First-principles data

When trigonal Mg2Na14O9 in P-3, no. 147 is calculated with r2SCAN meta-GGA, the electron density of states mass is 0.39 m_e, the effective density of conduction states at 300 K is 6e+18 per cm³, the distance to the next conduction band is 1.83 eV, the hole mass is 30 m_e, the hole density of states mass is 23 m_e and the effective density of valence states at 300 K is 2.7e+21 per cm³.

When monoclinic HfAs2O7 in C2/c, no. 15 is calculated with r2SCAN meta-GGA, the electron density of states mass is 0.54 m_e, the effective density of conduction states at 300 K is 9.8e+18 per cm³, the distance to the next conduction band is 0.78 eV, the hole mass is 4.6 m_e, the hole density of states mass is 6.0 m_e and the effective density of valence states at 300 K is 3.7e+20 per cm³.

We ran r2SCAN meta-GGA on BaZr2O5 in C2/m and found that its electron density of states mass is 1.3 m_e, its effective density of conduction states at 300 K is 3.9e+19 per cm³, its distance to the next conduction band is 0.23 eV, its hole mass is 4.9 m_e, its hole density of states mass is 5.7 m_e and its effective density of valence states at 300 K is 3.4e+20 per cm³.

We ran r2SCAN+rVV10 on C13H13N3O4 in Pc and found that its electron density of states mass is 7.8 m_e, its effective density of conduction states at 300 K is 5.4e+20 per cm³, its distance to the next conduction band is 0.00 eV, its hole mass is 31 m_e, its hole density of states mass is 18 m_e and its effective density of valence states at 300 K is 1.9e+21 per cm³.

We ran r2SCAN meta-GGA on monoclinic RuK2Cs2O4 in C2/m, no. 12 and found that its electron density of states mass is 6.5 m_e, its effective density of conduction states at 300 K is 4.1e+20 per cm³, its distance to the next conduction band of its spin is 0.67 eV, its hole mass is 19 m_e, its hole density of states mass is 13 m_e and its effective density of valence states at 300 K is 1.1e+21 per cm³.

We ran r2SCAN+rVV10 on cubic ordered In0.25Al0.75Sb in P-43m, no. 215 and found that its electron density of states mass is 0.31 m_e, its effective density of conduction states at 300 K is 4.3e+18 per cm³, its distance to the next conduction band is 0.24 eV, its hole mass is 0.40 m_e, its hole density of states mass is 1.5 m_e and its effective density of valence states at 300 K is 4.6e+19 per cm³.

We ran r2SCAN meta-GGA on monoclinic BaPdS2O8 in C2/m, no. 12 and found that its electron density of states mass is 12 m_e, its effective density of conduction states at 300 K is 1e+21 per cm³, its distance to the next conduction band is 4.61 eV, its hole mass is 5.5 m_e, its hole density of states mass is 13 m_e and its effective density of valence states at 300 K is 1.1e+21 per cm³.

When rhombohedral HfCe3Tl3S8 in R-3m, no. 166 is calculated with r2SCAN+rVV10, the electron density of states mass is 0.94 m_e, the effective density of conduction states at 300 K is 2.3e+19 per cm³, the distance to the next conduction band of its spin is 0.27 eV, the hole density of states mass is 24 m_e, the effective density of valence states at 300 K is 3e+21 per cm³ and the distance to the next valence band of its spin is 0.02 eV.

We ran r2SCAN meta-GGA on orthorhombic MgCeN2 in Pnma, no. 62 and found that its electron density of states mass is 12 m_e, its effective density of conduction states at 300 K is 9.9e+20 per cm³, its distance to the next conduction band is 0.00 eV, its hole mass is 1.5 m_e, its hole density of states mass is 4.5 m_e and its effective density of valence states at 300 K is 2.4e+20 per cm³.

We ran r2SCAN+rVV10 on triclinic C12H14O2 in P-1, no. 2 and found that its electron density of states mass is 5.8 m_e, its effective density of conduction states at 300 K is 3.5e+20 per cm³, its distance to the next conduction band is 0.08 eV, its hole mass is 6.2 m_e, its hole density of states mass is 6.7 m_e and its effective density of valence states at 300 K is 4.3e+20 per cm³.

We ran r2SCAN meta-GGA on LiGaSeS in Cc and found that its electron density of states mass is 0.33 m_e, its effective density of conduction states at 300 K is 4.8e+18 per cm³, its distance to the next conduction band is 0.48 eV, its hole mass is 0.88 m_e, its hole density of states mass is 1.0 m_e and its effective density of valence states at 300 K is 2.6e+19 per cm³.

We ran r2SCAN meta-GGA on orthorhombic CoS2 in Pnma, no. 62 and found that its electron density of states mass is 3.2 m_e, its effective density of conduction states at 300 K is 1.4e+20 per cm³, its distance to the next conduction band is 0.00 eV, its hole mass is 3.0 m_e, its hole density of states mass is 4.8 m_e and its effective density of valence states at 300 K is 2.7e+20 per cm³.

When monoclinic AmCrSr2O6 in P21/c, no. 14 is calculated with r2SCAN+U, the electron density of states mass is 6.2 m_e, the effective density of conduction states at 300 K is 3.9e+20 per cm³, the distance to the next conduction band of its spin is 0.00 eV, the distance to the conduction bottom of the other spin is 1.78 eV, the hole mass is 6.8 m_e and the hole density of states mass is 4.4 m_e.

We ran r2SCAN+rVV10 on rhombohedral PuBiCl6 in R-3, no. 148 and found that its electron density of states mass is 4.4 m_e, its effective density of conduction states at 300 K is 2.3e+20 per cm³, its distance to the next conduction band of its spin is 0.00 eV, its distance to the conduction bottom of the other spin is 1.39 eV, its hole density of states mass is 22 m_e and its effective density of valence states at 300 K is 2.7e+21 per cm³.

When triclinic C6H11O5N in P1, no. 1 is calculated with r2SCAN+rVV10, the electron density of states mass is 5.9 m_e, the effective density of conduction states at 300 K is 3.6e+20 per cm³, the distance to the next conduction band is 0.97 eV, the hole mass is 7.3 m_e, the hole density of states mass is 9.0 m_e and the effective density of valence states at 300 K is 6.8e+20 per cm³.

When SnNbF6 in C2/m is calculated with r2SCAN meta-GGA, the electron density of states mass is 3.4 m_e, the effective density of conduction states at 300 K is 1.6e+20 per cm³, the distance to the next conduction band of its spin is 0.02 eV, the distance to the conduction bottom of the other spin is 0.41 eV, the hole mass is 5.7 m_e and the hole density of states mass is 3.2 m_e.